DFT results

Crystal; Symmetry; Method; Remark; Surface energy [J/m2]
(001)-oriented Ge2O7Tl2 surface; #12; r²SCAN; may be polar; 2.0